First-principles data

## rhombohedral AgCu (No. 166), (11-20) surface plane, 5.5 Å thick
DFT-r2SCAN results
⟨dNN⟩: 2.559 Å
film thickness measured between the outermost atomic centers: 4.233 Å
separation of the closest pair of atoms: 2.507 Å

## NbSn3S7Se (P3m1), Bi substituting for Sn (site 3 of 3), 1 in 9
TM results
remark: doubtful: it includes the strain energy of another functional's geometry
substitutional energy: 1.53 eV

## orthorhombic BaCu2Te2 (No. 62), (010) surface plane, 4.4 Å thick
DFT-HSE06 results
computed direct band gap: 2.127 eV

## monoclinic iron chromium sulfide (FeCr2S4) (No. 12), (010) surface plane, 6.2 Å thick
DFT-r2SCAN results
average DOS within approximately ±0.2 eV of the Fermi level: 0.321 states/eV per atom
DOS spin polarization near EF: 21.85 %
maximum site-projected spin moment: 2.900 μ_B

## orthorhombic HfGe (No. 63), (010) surface plane, 10.0 Å thick
DFT-HSE06 results
remark: doubtful: it includes the strain energy of another functional's geometry
surface energy per unit area: 1.50 J/m2

## monoclinic Hg2Zn4SeTe5 (No. 8), neutral Te on the Hg site (next to 2 Se and 2 Te), 36 atoms per supercell, pure elements as reference
DFT-PBEsol results
ΔEf: 1.62 eV

## SrAuF4 (I4/mcm), O substituting for F, 1 in 16
SevenNet-l3i5 (machine-learned potential) results
substitutional energy: 2.20 eV

## monoclinic AgCu7 (No. 10), neutral Ag vacancy, supercell of 32 atoms, under copper-rich conditions
optPBE-vdW results
remark: doubtful: it includes the strain energy of another functional's geometry
ΔEf: 0.48 eV

## tetragonal Gd2AgZn (No. 123)
PBEsol+U+SOC results
average DOS within approximately ±0.2 eV of the Fermi level: 0.716 states/eV per atom
maximum site-projected spin moment: 6.987 μ_B
largest single-atom μ_orb (magnitude): 0.007 μ_B

## monoclinic Mo4S2Te3Se3 (No. 6)
r2SCAN+rVV10+SOC results
formation energy: -0.63 eV/atom

## B8 magnesium telluride, Rh-for-Mg substitution, sublattice concentration 1/18
DFT-r2SCAN results
total spin magnetic moment of the cell: 0.996 μ_B
maximum site-projected spin moment: 0.721 μ_B

## rhombohedral Hg3Zn2Te5 (No. 160), (11-20) surface plane, 6.7 Å thick
HISS results
electron affinity χ: 3.71 eV

## Rb2CoO3 (Cmce)
DFT-HSE06 results
remark: not the ground state; doubtful
computed band gap: 1.92 eV

## monoclinic BaHfSn2O7 (No. 5)
mBJ results
mh* (harmonic average over directions): 2.391 m_0

## trigonal Sn2Pt3S3Se7 (No. 156), In-for-Sn substitution (next to 6 Se), sublattice concentration 1/6
DFT-HSE06 results
average DOS within approximately ±0.4 eV of the Fermi level: 0.136 states/eV per atom

## tetragonal Ge3Si (No. 122), (110) surface plane, 4.0 Å layer with hydrogen surface passivation
DFT-PBEsol results
surface energy referenced to the bulk and molecular H2: 0.281 J/m2

## orthorhombic Mg3Pb5S8 (No. 38), neutral S vacancy (site 6 of 6), 32-atom supercell
DFT-r2SCAN results
average outward displacement of the defect's nearest neighbors: -0.011 Å
maximum atomic displacement in the host lattice: 0.360 Å

## Ca2Pd4InSb3 (P-4m2), neutral In-on-Pd antisite (site 3 of 3), 30-atom cell
DFT-r2SCAN results
average outward displacement of the defect's nearest neighbors: 0.151 Å
maximum atomic displacement in the host lattice: 0.326 Å

## tetragonal NbWGe2Si2 (No. 99), neutral Ge vacancy (next to 4 Ge, 1 Nb, 1 Si and 4 W), 24-atom supercell
MS-B86bl results
average DOS within approximately ±0.4 eV of the Fermi level: 0.401 states/eV per atom

## monoclinic Ti2TaNbO8 (No. 8), N-for-O substitution (site 1 of 8), sublattice concentration 1/32
DFT-PBEsol results
average DOS within approximately ±0.4 eV of the Fermi level: 0.429 states/eV per atom

## tetragonal tungsten digermanide (WGe2) (No. 139), Hf-for-W substitution, sublattice concentration 1/9
DFT (LDA) results
average DOS within approximately ±0.4 eV of the Fermi level: 0.301 states/eV per atom

## LaYAuSi3 (Fmmm), Zn substituting for Au, 1 in 4
HISS results
average DOS within approximately ±0.4 eV of the Fermi level: 0.265 states/eV per atom

## La2Fe3 (P-3m1), (10-10) surface, 7.0 Å film
HISS results
remark: doubtful: it includes the strain energy of another functional's geometry
surface energy per unit area: 1.09 J/m2

## monoclinic IrRu4Ni3 (No. 10)
DFT-HSE06 results
V/N: 12.5 A^3/atom